DFT results

PBEsol ΔSCF on r2SCAN+rVV10 geometries predicts that a surface Mo atom (bonded to H and 10 Mo; level with the adsorbate-free surface's top heavy atom; one of 2 alike) beside the adsorbed product of the step N2H4 → NHNH2* + H* (N2H4 dissociates at a bond to H) on pristine molybdenum (110) substrate (adsorption density 0.89 nm⁻²) (remark: the product may have lower forms) has a core-level Mo 3d5/2 binding energy (from the Fermi level, calibrated to one measured line) of 227.66 eV and a core-level Mo 3d5/2 binding-energy shift (relative to the substrate's own line) of -0.23 eV.